Simulation summary

Compound & Symmetry & System & Functional & Remark & Result \\
\hline
Hf3ZrSe6Te2 & Pm & V_Se[0] (site 1 of 6), supercell size: 24 atoms & PBE & doubtful: the moment doesn't fit the electron count, so bands are partly filled on this k-mesh & total magnetization of the cell 1.094 μB; maximum spin magnetic moment on a single atom 0.387 μB \\
ordered MoS1.5Se0.5 & P3m1 & V_Mo[0] (next to 6 S), supercell size: 24 atoms & PBE+D3(BJ) & doubtful: the moment doesn't fit the electron count, so bands are partly filled on this k-mesh & total magnetization of the cell 1.812 μB; maximum spin magnetic moment on a single atom 0.241 μB \\
ordered GaTe0.5Se0.5 & - & Se_Ga[0] (next to 1 Ga and 3 Te) in a sheet, supercell size: 64 atoms & PBE+D3 & - & total magnetization of the cell 1 μB; maximum spin magnetic moment on a single atom 0.342 μB \\
double perovskite Ba2MgWO6 & - & Mg_i[0], supercell size: 30 atoms & PBEsol & doubtful & total magnetization of the cell 0.459 μB; maximum spin magnetic moment on a single atom 0.176 μB \\
B6P5N & Cm & V_P[0] (site 3 of 3), supercell size: 36 atoms & r2SCAN & - & total magnetization of the cell 1 μB; maximum spin magnetic moment on a single atom 0.236 μB \\
wurtzite CdTe & - & Ga_Cd, x_Ga = 5.56% & PBEsol & doubtful & total magnetization of the cell 0.249 μB; maximum spin magnetic moment on a single atom 0.055 μB \\
YGaAl4N6 & Cm & N_i[0], supercell size: 36 atoms & r2SCAN & - & total magnetization of the cell 1 μB; maximum spin magnetic moment on a single atom 0.425 μB \\
GeSi2N4 & Cc & Al_Si (site 2 of 2), substitution level 1/8 & LAK & - & total magnetization of the cell 1 μB; maximum spin magnetic moment on a single atom 0.101 μB \\
InGa3Se3S & P3m1 & Cd_Ga (site 1 of 3), x_Cd = 8.33% & PBE+D3(BJ) & doubtful: the moment doesn't fit the electron count, so bands are partly filled on this k-mesh & total magnetization of the cell 0.557 μB; maximum spin magnetic moment on a single atom 0.041 μB \\
Zr3GeO8 & I-42m & Ta_Zr (4-fold site), substitution level 1/6 & r2SCAN & - & total magnetization of the cell 1 μB; maximum spin magnetic moment on a single atom 0.630 μB \\
Li2NbBiO6 & R3 & Mo substituting for Nb, 1 in 4 & LDA & doubtful & total magnetization of the cell 0.000 μB; maximum spin magnetic moment on a single atom 0.000 μB \\
YSi2NbO8 & I-4 & P substituting for O (site 1 of 2), 1 in 16 & AM05 & - & total magnetization of the cell 1 μB; maximum spin magnetic moment on a single atom 0.593 μB \\
ordered Sc0.5Al0.5N & P3m1 & V_N[0] (site 7 of 8), supercell size: 48 atoms & PBE & - & total magnetization of the cell 1 μB; maximum spin magnetic moment on a single atom 0.136 μB \\
Mg3Zn4O7 & R3m & V_Zn[0] (site 1 of 4), supercell size: 42 atoms & PW91 & - & total magnetization of the cell 1.998 μB; maximum spin magnetic moment on a single atom 0.399 μB \\
Au3PS3 & R3c & S_P[0], supercell size: 28 atoms & PBE & doubtful & total magnetization of the cell 0.332 μB; maximum spin magnetic moment on a single atom 0.119 μB \\
W2Mo2S7Te & P3m1 & neutral Mo vacancy (next to 3 S and 3 Te), 36-atom cell & PBE+D3(BJ) & doubtful & total magnetization of the cell 0.319 μB; maximum spin magnetic moment on a single atom 0.094 μB \\
Sn3SiO8 & C2/m & neutral Sn vacancy (site 2 of 2), 36-atom cell & PBEsol & - & total magnetization of the cell 3.95 μB; maximum spin magnetic moment on a single atom 0.603 μB \\
YScAlN3 & P3m1 & neutral N vacancy (next to 3 Sc and 3 Y), 24-atom cell & revPBE & doubtful & total magnetization of the cell 0.003 μB; maximum spin magnetic moment on a single atom 0.000 μB \\
CdPtF6 & R-3 & neutral Cd-on-Pt antisite, 32-atom cell & LDA & doubtful & total magnetization of the cell 0.000 μB; maximum spin magnetic moment on a single atom 0.000 μB \\
ordered Sn0.25Si0.75C & P-43m & Ga_Sn, substitution level 1/8 & r2SCAN & doubtful & total magnetization of the cell 1 μB \\
ordered Sc0.25Al0.75N & Pm-3m & V_N[0] (next to 4 Al and 2 Sc), supercell size: 32 atoms & r2SCAN & - & total magnetization of the cell 1 μB; maximum spin magnetic moment on a single atom 0.079 μB \\
ordered In1.5Ga0.5O3 & R3 & W_In (site 3 of 3), substitution level 1/12 & AM05 & doubtful: the moment doesn't fit the electron count, so bands are partly filled on this k-mesh & total magnetization of the cell 1.296 μB; maximum spin magnetic moment on a single atom 0.770 μB \\
Mg3ZnSi4N8 & P1 & neutral N vacancy (site 4 of 8), 32-atom cell & PBEsol & - & total magnetization of the cell 1 μB; maximum spin magnetic moment on a single atom 0.064 μB \\
BN & P-6m2 & Ge substituting for B (site 1 of 2), 1 in 18 & mBJ & - & total magnetization of the cell 1 μB; maximum spin magnetic moment on a single atom 0.416 μB \\
GaAl2N3 & P3m1 & neutral Li interstitial, 24-atom cell & PBE+D3(BJ) & doubtful & total magnetization of the cell 0.249 μB; maximum spin magnetic moment on a single atom 0.006 μB \\
θ-Al2O3 & C2/m & Ge substituting for Al (4-fold site), 8.33% Ge & r2SCAN & - & total magnetization of the cell 1 μB; maximum spin magnetic moment on a single atom 0.177 μB \\
ordered Ge0.5Si2.5N4 & Pm & H_i[0], supercell size: 28 atoms & LDA & doubtful: the moment doesn't fit the electron count, so bands are partly filled on this k-mesh & total magnetization of the cell 0.764 μB; maximum spin magnetic moment on a single atom 0.248 μB \\
GaAlN2 & P3m1 & neutral Ga interstitial, 36-atom cell & PW91 & doubtful: the moment doesn't fit the electron count, so bands are partly filled on this k-mesh & total magnetization of the cell 0.512 μB; maximum spin magnetic moment on a single atom 0.070 μB \\
NbVO5 & Pnma & Sn_V, substitution level 1/4 & HSE06 & doubtful & total magnetization of the cell 0.000 μB; maximum spin magnetic moment on a single atom 0.203 μB \\
ordered Sn0.2Si0.8C & Cm & V_C[0] (site 1 of 5), supercell size: 30 atoms & LDA & doubtful: the moment doesn't fit the electron count, so bands are partly filled on this k-mesh & total magnetization of the cell 1.304 μB; maximum spin magnetic moment on a single atom 0.378 μB \\
SnPtS3Se & P3m1 & As substituting for Se, under -0.8% of biaxial strain in the (0001) plane (on the ordered crystal's own axes), 1 in 4 & LDA & doubtful: the moment doesn't fit the electron count, so bands are partly filled on this k-mesh & total magnetization of the cell 0.777 μB; maximum spin magnetic moment on a single atom 0.144 μB \\
ordered AlAs0.75P0.25 & P-43m & H_i[0], supercell size: 32 atoms & TPSS & doubtful: the moment doesn't fit the electron count, so bands are partly filled on this k-mesh & total magnetization of the cell 0.838 μB; maximum spin magnetic moment on a single atom 0.156 μB \\